Computed values

Task: estimate the DFT (r2SCAN) result for an O atom (bonded to 2 In and 2 Ga; 3.22 Å from the defect) at interstitial H (charge +1; as a hydroxyl; nearest metals Zn at 2.2 Å, In at 2.6 Å, Ga at 2.7 Å, In at 2.8 Å and Ga at 2.9 Å) in InGaZnO4 with an amorphous structure (remark: such values missed their lab check; a learned potential made the glass).
Answer: nuclear quadrupole coupling constant C_Q of ¹⁷O 3.22 MHz and quadrupole asymmetry parameter η 0.22

Q: What does LAK on r2SCAN geometries give for an O atom (bonded to 1 In, 1 Ga and 2 Zn; 3.68 Å from the defect) at an O vacancy holding two H (charge +2; as one H on metal and a hydroxyl; the missing O was bonded to 2 Ga and 1 Zn; nearest metals Ga at 1.7 Å, Zn at 1.9 Å, Ga at 2.5 Å, Ga at 3.1 Å and In at 3.5 Å) in amorphous In-Ga-Zn oxide (In:Ga:Zn = 1:3:2) (remark: such values missed their lab check; a learned potential made the glass)?
A: The nuclear quadrupole coupling constant C_Q of ¹⁷O is -1.92 MHz.

Q: What does HSE06 on r2SCAN geometries give for an O atom (bonded to 2 Ga and 1 Zn at 1.84 to 1.91 Å) in a-GaZnO (Ga:Zn = 2:1) (sample 1, generated by quenching, no defect introduced) (remark: such values missed their lab check; a learned potential made the glass)?
A: The nuclear quadrupole coupling constant C_Q of ¹⁷O is 5.86 MHz.

Task: estimate the HSE06 on r2SCAN geometries result for an O atom (bonded to 4 In; to 3 In without the defect; 3.02 Å from the defect) at an O vacancy (charge 0; the missing O was bonded to 2 In and 1 Ga; nearest metals In at 1.6 Å, In at 1.8 Å, In at 2.7 Å, Ga at 2.8 Å and Ga at 3.4 Å) in amorphous oxide with a metal composition of In:Ga:Zn = 2:1:1 (remark: such values missed their lab check; a learned potential made the glass; the sign means little, as η is near 1).
Answer: nuclear quadrupole coupling constant C_Q of ¹⁷O 1.86 MHz

Q: What does HSE06 on r2SCAN geometries give for an O atom (bonded to 4 In; 2.68 Å from the defect) at an O vacancy holding one H (charge +1; as H on metal; the missing O was bonded to 1 In and 3 Zn; nearest metals Zn at 2.0 Å, Zn at 2.1 Å, Zn at 2.4 Å, In at 2.5 Å and In at 3.0 Å) in amorphous oxide with a metal composition of In:Ga:Zn = 3:1:1 (remark: such values missed their lab check; a learned potential made the glass)?
A: The nuclear quadrupole coupling constant C_Q of ¹⁷O is -2.35 MHz.

Task: estimate the LAK on r2SCAN geometries result for an O atom (bonded to 1 In and 3 Zn; 3.23 Å from the defect) at an O vacancy (charge 0; the missing O was bonded to 2 In and 2 Zn; nearest metals In at 1.7 Å, Zn at 2.2 Å, In at 2.4 Å, Zn at 2.6 Å and Zn at 3.3 Å) in amorphous In-Zn oxide (In:Zn = 2:1) (remark: such values missed their lab check; a learned potential made the glass).
Answer: nuclear quadrupole coupling constant C_Q of ¹⁷O -1.57 MHz

Task: estimate the LAK on r2SCAN geometries result for an O atom (bonded to 1 In, 1 Ga and 2 Zn at 1.89 to 2.18 Å) in amorphous oxide with a metal composition of In:Ga:Zn = 1:1:2 (sample 4, generated by quenching, no defect introduced) (remark: such values missed their lab check; a learned potential made the glass).
Answer: nuclear quadrupole coupling constant C_Q of ¹⁷O 1.85 MHz

Q: What does DFT (r2SCAN) give for an O atom (bonded to 4 In and 1 Ga; to 3 In and 1 Ga without the defect; 3.37 Å from the defect) at interstitial H (charge -1; as H on metal; nearest metals Zn at 1.6 Å, In at 2.0 Å, Zn at 3.0 Å, Ga at 3.1 Å and Zn at 3.2 Å) in amorphous oxide with a metal composition of In:Ga:Zn = 5:1:6 (remark: such values missed their lab check; a learned potential made the glass; usually not the lowest form at this charge)?
A: The nuclear quadrupole coupling constant C_Q of ¹⁷O is 3.10 MHz and the quadrupole asymmetry parameter η is 0.66.

Q: What does LAK on r2SCAN geometries give for an O atom (bonded to 1 Ga and 2 Zn; 3.33 Å from the defect) at an O vacancy holding two H (charge 0; as two H on metals; the missing O was bonded to 3 In; nearest metals In at 1.9 Å, In at 2.2 Å, In at 2.3 Å, Zn at 2.9 Å and Zn at 3.2 Å) in amorphous oxide with a metal composition of In:Ga:Zn = 4:2:3 (remark: such values missed their lab check; a learned potential made the glass; the sign means little, as η is near 1)?
A: The nuclear quadrupole coupling constant C_Q of ¹⁷O is 3.85 MHz.

Task: estimate the r2SCAN with semicore states result for an O atom (bonded to 3 In and 1 Ga at 1.86 to 2.30 Å) in amorphous In-Ga oxide (In:Ga = 3:1) (defect-free, quenched sample 4) (remark: such values missed their lab check; a learned potential made the glass).
Answer: nuclear quadrupole coupling constant C_Q of ¹⁷O -2.30 MHz

Task: estimate the DFT (r2SCAN) result for an O atom (bonded to 2 In and 2 Zn at 2.00 to 2.26 Å) in amorphous oxide with a metal composition of In:Ga:Zn = 3:1:2 (sample 4, generated by quenching, no defect introduced) (remark: such values missed their lab check; a learned potential made the glass).
Answer: nuclear quadrupole coupling constant C_Q of ¹⁷O 2.47 MHz and quadrupole asymmetry parameter η 0.51

Task: estimate the DFT (r2SCAN) result for an O atom (bonded to 3 Ga at 1.87 to 1.96 Å) in amorphous Ga-Zn oxide (Ga:Zn = 1:2) (defect-free, quenched sample 1) (remark: such values missed their lab check; a learned potential made the glass).
Answer: nuclear quadrupole coupling constant C_Q of ¹⁷O 6.02 MHz and quadrupole asymmetry parameter η 0.35

Task: estimate the DFT (r2SCAN) result for an O atom (bonded to 4 In at 2.15 to 2.30 Å) in amorphous oxide with a metal composition of In:Ga:Zn = 5:1:3 (sample 1, generated by quenching, no defect introduced) (remark: such values missed their lab check; a learned potential made the glass).
Answer: nuclear quadrupole coupling constant C_Q of ¹⁷O 2.64 MHz and quadrupole asymmetry parameter η 0.32

Q: What does LAK on r2SCAN geometries give for an O atom (bonded to 4 In at 2.10 to 2.25 Å) in amorphous oxide with a metal composition of In:Ga:Zn = 10:1:1 (sample 2, generated by quenching, no defect introduced) (remark: such values missed their lab check; a learned potential made the glass)?
A: The nuclear quadrupole coupling constant C_Q of ¹⁷O is 1.85 MHz.

Task: estimate the LAK on r2SCAN geometries result for an O atom (of a hydroxyl; neighbours Ga at 1.96 Å (which has 5 O), In at 2.25 Å (6 O), In at 2.43 Å (5 O); H at 0.991 Å; 0.99 Å from the defect) at interstitial H (charge -1; as a hydroxyl; nearest metals Ga at 2.3 Å, In at 2.4 Å, In at 2.6 Å, Zn at 2.7 Å and In at 2.9 Å) in amorphous oxide with a metal composition of In:Ga:Zn = 2:1:2 (remark: such values missed their lab check; a learned potential made the glass; metals trap two of the electrons, and in HSE06 such forms are almost never as stable as charge +1).
Answer: nuclear quadrupole coupling constant C_Q of ¹⁷O -5.18 MHz and quadrupole asymmetry parameter η 0.62

Task: estimate the HSE06 on r2SCAN geometries result for an O atom (bonded to 1 In and 3 Zn at 1.97 to 2.16 Å) in a-InZnO (In:Zn = 1:3) (sample 1, generated by quenching, no defect introduced) (remark: such values missed their lab check; a learned potential made the glass).
Answer: nuclear quadrupole coupling constant C_Q of ¹⁷O 1.47 MHz